non-crystalline GeSe<sub>2</sub>, one CO molecule, at the bottleneck of one simulation cell, centered 2.44 Å from the nearest atom of the unperturbed glass, shortest guest–host contact C···Se 2.56 Å by r2SCAN on r2SCAN+rVV10 geometries (remark: not checked against measurements; a learned potential made the glass; a lower path may be missing; counted from a lower form of the glass) -> diffusion activation energy E<sub>D</sub> (maximum along the most favourable pathway through the glass, measured from the most stable site) 1.11 eV